Simulation summary

Task: estimate the transition-state theory on RPBE//r2SCAN+rVV10 result for the reaction SiH2Cl* → SiHCl* + H* (decomposition of an adsorbed fragment; the group's H moves to a surface Si atom that is two bonds from its site, and its Si atom bonds to a surface Si atom that is two bonds from its site) at the two atoms of one dimer (Si-SiH2Cl and Si-Cl) on otherwise clean Si(001) surface in its 2×1 reconstruction under −3.0% in-plane strain (2.22 nm² slab cell) (remark: r2SCAN+rVV10 missed its lab check on barriers; a state with two lone dangling bonds may have a lower, spin-polarized form; the saddle may be that of another motion).
Answer: common logarithm of the reaction rate constant over the barrier (s⁻¹) at T = 400 °C 4.7, common logarithm of the reaction rate constant over the barrier (s⁻¹) at T = 600 °C 6.4, common logarithm of the reaction rate constant over the barrier (s⁻¹) at T = 800 °C 7.6 and common logarithm of the reaction rate constant over the barrier (s⁻¹) at T = 1000 °C 8.3

Task: estimate the transition-state theory on r2SCAN+rVV10 result for the reaction Ge2H6(g) → GeH3* + GeH3* (dissociative adsorption) at two neighbouring rebonded atoms at a step's foot (bare Ge and bare Ge) on Si(001)-(2×1):H surface with SB steps of the rebonded type, bare only at the reaction site (4.73 nm² slab cell) (remark: this method missed its lab check on barriers).
Answer: log₁₀ of the first-order rate constant for reaction from the adsorbed state, in s⁻¹, at 800 °C 9.8 and log₁₀ of the first-order rate constant for reaction from the adsorbed state, in s⁻¹, at 1000 °C 10.2

Q: What does transition-state theory on r2SCAN+rVV10 give for the reaction O-H* + (O)2Al(OiPr)* → (O)3Al* + iPrOH (later ligand exchange; following O-H* + AlMe2(OiPr) → O-AlMe(OiPr)* + CH4 and then O-H* + O-AlMe(OiPr)* → (O)2Al(OiPr)* + CH4; the grafted Al is bonded to two O, one OH and one Si of the surface) on amorphous SiO₂ with a surface OH concentration of 4.1 per nm² (1.45 nm² slab cell) (remark: this method missed its lab check on barriers; one patch of a glass that a learned potential made; the products lie above the transition state)?
A: The common logarithm of the reaction rate constant over the barrier (s⁻¹) at T = 100 °C is 7.6, the common logarithm of the reaction rate constant over the barrier (s⁻¹) at T = 200 °C is 8.5, the common logarithm of the reaction rate constant over the barrier (s⁻¹) at T = 300 °C is 9.1 and the common logarithm of the reaction rate constant over the barrier (s⁻¹) at T = 400 °C is 9.5.